formula	symmetry	system	theory	remark	result
zinc-blende aluminum monophosphide	F-43m	Mn substitutional on Al	DFT (r2SCAN)	-	net atomic charge of Mn from Bader analysis, defect charge state +1 1.00 e; net atomic charge of Mn from Bader analysis, defect charge state 0 1.02 e; net atomic charge of Mn from Bader analysis, defect charge state -1 1.01 e
transition state for the oxidative addition reaction IrCl3 + CH3CH2I → Ir(C2H5)Cl3I in the gas phase	-	triplet PES	ωB97X-D3(BJ)	-	imaginary frequency magnitude 301 cm^-1; additional inter-reactant Ir–H bond distance 1.90 Å; Mayer bond order for the additional inter-reactant Ir-H bond 0.23; Hirshfeld group charge Q of the atoms originating from the first reactant -0.24 e; total spin population on the atoms of the first reactant 1.80
unpassivated tetragonal W2N(001) slab with the β-Mo2N structure	-	ordered monolayer of the carboxylic acid C9H18O2 (R-COOH → RCOO* + ½ H2, R = octyl), molecular coverage 3.64 nm⁻², 2 per periodic cell	rev-vdW-DF2	-	N_gauche in the tails 0 per cell; average number of bonds formed with the substrate 2 per molecule; average O–W bond length (molecule–surface) 2.11 Å
β-Si3N4(0001) with respective NH2 and NH surface densities of 6.0 and 6.0 nm⁻²	-	reaction N-Si(NCO)3* + NH3 → N-Si(NCO)2(NH2)* + HNCO (co-reactant's ligand exchange; following N-H* + Si(NCO)4 → N-Si(NCO)3* + HNCO; the grafted Si is bonded to one NH of the surface), A_cell = 1.50 nm²	HSE06-D3(BJ)//r2SCAN+rVV10	not checked against measurements	E(pre-reaction complex) − E(surface) − E(gas-phase reactant) -0.34 eV; net energy change from isolated reactants to isolated products at the most favorable site examined 0.36 eV
initially bare Ru(0001), then modified (added Cl: 1.3 per nm²)	-	recoil ejection of RuCl from the surface, kick along the outward normal to the group fragment of 1 Ru and 1 Cl as a whole with ligands that it shared with its neighbours, which has 9 Ru-Ru and 2 Cl-Ru bonds to the surface and whose Ru lies 1.95 Å below the highest atom, 0.76 nm² cell at 0 K, one trajectory after a recoil of 8.844 eV	r2SCAN molecular dynamics	-	force pulling the fragment of 1 Ru and 1 Cl back (at 15.64 fs) 3.26 eV/Å; force pulling the fragment of 1 Ru and 1 Cl back (at 32.31 fs) 2.63 eV/Å; force pulling the fragment of 1 Ru and 1 Cl back (at 50.37 fs) 2.71 eV/Å; force pulling the fragment of 1 Ru and 1 Cl back (at 71.49 fs) 2.53 eV/Å; force pulling the fragment of 1 Ru and 1 Cl back (at 94.24 fs) 2.29 eV/Å; force pulling the fragment of 1 Ru and 1 Cl back (at 124.44 fs) 1.86 eV/Å
diamond cubic Si	Fd-3m	Ge on Si's site next to Te on Si's site, charge +1, spin 1/2, about C3v symmetry, nucleus: Si with 4 Si at 2.35 to 2.36 Å, 5.73 Å from the atom with the most spin, mean of 3 alike	hybrid DFT (HSE06)	probably depends on the cell's size; sensitive to the k-mesh; the isotropic part lacks core polarization	isotropic ²⁹Si hyperfine parameter A_iso -18.1 MHz; ²⁹Si anisotropic HFCC A_aniso (A∥ = A_iso + 2A_aniso) -0.29 MHz
amorphous Ga-Zn-O with Ga:Zn = 5:1	-	O atom (bonded to 2 Ga and 1 Zn; 3.08 Å from the defect) at interstitial H (charge -1; as H on metal; nearest metals Ga at 1.5 Å, Zn at 2.0 Å, Ga at 3.0 Å, Ga at 3.3 Å and Ga at 3.3 Å)	DFT (r2SCAN)	such values missed their lab check; a learned potential made the glass; usually not the lowest form at this charge; includes a lasting rearrangement of the glass; the sign means little, as η is near 1	¹⁷O quadrupole coupling constant (C_Q) 4.64 MHz; asymmetry ηQ of the quadrupole coupling tensor 1
clean ZrN(100) surface	-	ordered monolayer of the carboxylic acid C11H5F17O2 (R-COOH → RCOO* + ½ H2, R = 1H,1H,2H,2H-perfluorodecyl), molecular coverage 3.18 nm⁻², 2 per periodic cell	rev-vdW-DF2	not checked against measurements	reaction energy per molecule relative to the uncoated surface and gas-phase molecules (negative = favorable) -3.50 eV; area-normalized reaction energy with respect to the uncoated substrate and the vapor (negative values favorable) -11.1 eV/nm²; work function of the bare surface 2.73 eV
alpha-Al2O3	R-3c	Hf on Al's site next to interstitial H, charge +1, spin 1/2, about C1 symmetry, nucleus: O with 4 Al at 1.88 to 2.00 Å and 1 H at 2.03 Å, 2.03 Å from the atom with the most spin, mean of 2 alike	hybrid DFT (HSE06)	this charge is never the stable one	PAW-sphere p spin population of the atom 0.041 electrons
reaction Ni(Me-amd)2* → Ni(Me-amd)* + Me-amd* on Ni/Si-terminated NiSi(111) precovered with 2.6 H per nm²	-	1.54 nm² cell, Me-amd: N,N'-dimethylacetamidinate	r2SCAN+rVV10//rev-vdW-DF2	the same calculation in rev-vdW-DF2 missed its lab check on clean surfaces' barriers; the saddle has no imaginary mode on a rigid slab	forward activation barrier from the adsorbed reactant 0.38 eV; ETS relative to the gas-phase reactant -4.57 eV; ΔΔE_TS (covered − clean, each vs. gas phase) 0.52 eV
In-Ga-Zn oxide (amorphous, 3:1:1 metal atomic ratio)	-	13 O atoms (those within 4 Å of the defect) at interstitial H (charge -1; as H on metal; nearest metals In at 1.8 Å, In at 2.0 Å, Ga at 3.2 Å, Zn at 3.3 Å and Ga at 3.5 Å)	DFT (r2SCAN)	not checked against measurements; a learned potential made the glass; usually not the lowest form at this charge; without the cell's charged background, about 0.2 eV higher per unit of positive charge	average initial-state O 1s BE shift vs. the same atoms in the defect-free cell -0.12 eV
wurtzite aluminium nitride	-	Tc substitutional on Al, charge +2, spin 1, about C3v symmetry, nucleus: Tc with 4 N at 1.89 to 1.94 Å, part of the defect and with the most spin	hybrid DFT (HSE06)	-	local spin population from Voronoi analysis 1.476 electrons; net s-electron spin within the atom's projector augmented-wave sphere 0.007 electrons; PAW-sphere p spin population of the atom -0.005 electrons; d contribution to the site's PAW-sphere spin magnetisation 1.410 electrons; atomic f spin population ρf (PAW sphere) -0.001 electrons
amorphous In-Ga-O with In:Ga = 1:2	-	O atom (bonded to 3 Ga; 2.56 Å from the defect) at an O vacancy (charge +2; the missing O was bonded to 2 In and 1 Ga; nearest metals Ga at 2.0 Å, In at 2.1 Å, In at 2.5 Å, In at 3.0 Å and In at 3.2 Å)	HSE06 on r2SCAN geometries	such values missed their lab check; a learned potential made the glass	¹⁷O quadrupole coupling constant (C_Q) 5.38 MHz
lithium fluoride (LiF)	Fm-3m	under [111] uniaxial tensile stress	DFT (r2SCAN)	past the first instability in r2SCAN	minimum Li–F distance at maximum stress among atoms that are neighbors in the unstrained crystal 2.4 Å; longest Li-F distance at maximum stress among pairs that are neighbours in the undeformed lattice 2.40 Å
reaction Mo((CH3)3CN)2(N(CH3)2)2(g) + 2 AlH3(N(CH3)3)(g) → Mo(s) + 2 AlH3(g) + 6 CH3NCH2(g) + 3 C2H6(g)	-	-	r2SCAN+rVV10//rev-vdW-DF2	this method missed its lab check, putting depositions too far uphill	ΔE_rxn (electronic) 8.59 eV; free energy change of the reaction at 200 °C, 1 bar of each gas 1.66 eV; free energy change of the reaction at 300 °C, 1 bar of each gas 0.39 eV; free energy change of the reaction at 400 °C, 1 bar of each gas -0.87 eV
interstitial O at the interfaces of SiO2 with both polar surfaces of 4H-SiC	-	2.2 Å into the 4H-SiC from interface 2, the C face, (000-1), of 4H-SiC against SiO2, bonded to 3 Si at charge +2, bonded to 1 C + 2 Si at charge -2	hybrid DFT (HSE06)	one site in one model; involves a charge that breaks a bond of the interface's own; this method missed its lab check; includes rebonding	configuration coordinate displacement ΔQ for the 0/-2 transition 15.5 amu^½ Å
amorphous-phase Ga2O3	-	O atom (bonded to 4 Ga; to 3 Ga without the defect; 3.95 Å from the defect) at interstitial H (charge +1; as a hydroxyl; nearest metals Ga at 2.3 Å, Ga at 2.4 Å, Ga at 2.4 Å, Ga at 2.5 Å and Ga at 2.9 Å)	LAK on r2SCAN geometries	such values missed their lab check; a learned potential made the glass	¹⁷O quadrupole coupling constant (C_Q) 1.83 MHz
BaTiO3 in the perovskite structure with 2 Nd and 2 Al substituting for Ba and Ti, respectively, per 8 f.u.	-	1 SQS, σ = 0, Cm, apc ≤ bpc ≤ cpc, monodomain, 0 K, clamped lattice	DFT (LDA)	the same calculation in r2SCAN+rVV10 missed its lab check; the cell is polar, so this may be a frozen ferroelectric's response	differential permittivity along a averaged over fields from −1 to +1 MV/cm 161; induced polarization P_ind (1 MV/cm, E ∥ a, stiffer sense) 12.39 μC/cm²; energy stored per unit volume at 1 MV/cm along a, in the less easily polarised sense 4.76 J/cm³; induced polarization P_ind (1 MV/cm, E ∥ a, softer sense) 15.86 μC/cm²; energy-storage density W at E = 1 MV/cm (E ∥ a, softer sense) 5.09 J/cm³
GaN:As (wurtzite, 4.17% of anion sites substituted)	-	Ga48N46As2 supercell, cell relaxed to zero stress, no domain walls	DFT (r2SCAN)	the same calculation in r2SCAN+rVV10 missed its lab check	piezoelectric coefficient d33 2.5 pm/V; piezoelectric coefficient d31 -1.2 pm/V; piezoelectric coefficient d15 -2.7 pm/V; piezoelectric strain coefficient d33,f of a laterally clamped film, along c 1.92 pm/V
4H-carborundum	-	As substitutional on Si neighboring a Sc substitutional on Si, 4H polytype, charge 0, on the Si site with 4 C at 1.89 to 1.90 Å and the Si site with 4 C at 1.88 to 1.89 Å, atom: As with 4 C at 1.88 to 1.94 Å, part of the defect	r2SCAN ΔSCF	such values missed their lab check	As 3d core-level shift with respect to As_Si in the +1 charge state -0.46 eV; initial-state term of ΔEB(As 3d) (reference: As on the Si site, defect charge +1) -0.44 eV; final-state relaxation contribution to the As 3d BE shift (reference: As on the Si sublattice at charge +1) -0.02 eV
In-Ga-Zn oxide (amorphous, 4:2:3 metal atomic ratio)	-	14 O atoms (those within 4 Å of the defect) at an O vacancy (charge 0; the missing O was bonded to 2 In and 2 Zn; nearest metals Zn at 1.8 Å, In at 1.9 Å, Zn at 2.1 Å, In at 2.4 Å and Ga at 3.4 Å)	DFT (r2SCAN)	not checked against measurements; a learned potential made the glass	average initial-state O 1s BE shift vs. the same atoms in the defect-free cell 0.10 eV
amorphous In-Zn oxide (In:Zn = 5:1)	-	O atom (neighbours In at 2.05 Å (which has 4 O), In at 2.15 Å (5 O), In at 2.25 Å (5 O), In at 2.38 Å (6 O); 2.63 Å from the defect) at an O vacancy (charge +2; the missing O was bonded to 2 In and 2 Zn; nearest metals Zn at 2.3 Å, In at 2.4 Å, In at 2.4 Å, Zn at 2.7 Å and In at 3.8 Å), 1 eV broadening, energy scale calibrated to ZnO's measured peak	r2SCAN with a full core hole	not checked against measurements; a learned potential made the glass	O K-edge XAS peak cross-section (1st of 3 peaks) 1.07 Mb; σ_abs at O K-edge peak 2 of 3 0.53 Mb; oxygen K-edge X-ray absorption cross section at peak 3 of 3 0.63 Mb
amorphous In-Ga-Zn oxide (In:Ga:Zn = 2:3:1)	-	Ga atom (bonded to 5 O; 3.73 Å from the defect) at interstitial H (charge +1; as a hydroxyl; nearest metals Ga at 2.3 Å, Ga at 2.5 Å, Ga at 2.5 Å, Ga at 2.9 Å and Zn at 3.0 Å)	DFT (r2SCAN)	not checked against measurements; a learned potential made the glass; includes a lasting rearrangement of the glass; without the cell's charged background, about 0.2 eV higher per unit of positive charge; with the core hole its sign may differ	initial-state ΔBE(Ga 1s) vs. the Ga mean in the defect-free film 0.11 eV; ΔEB(Ga 1s, initial state) with respect to the same site in the defect-free cell -0.05 eV
a-Al2O3/a-In3GaZn2O8 stack	-	O atom (bonded to 3 Al at 1.79 to 1.85 Å; 2.6 Å from the defect's centre; 3.0 Å into the amorphous Al2O3 from the interface) at an O vacancy (charge +2; 2.1 Å into the amorphous Al2O3 from the interface) in a stack	PBEsol ΔSCF on HSE06 geometries	atoms' shifts narrowly missed their lab check; one small model of the interface; includes a wider rearrangement of the stack; atoms move off their sites	defect-induced shift in the O 1s binding energy of the same atom 1.23 eV; O 1s ΔBE, initial-state part (with defect minus without, same atom) 1.21 eV; O 1s ΔBE, final-state part (with defect minus without, same atom) 0.02 eV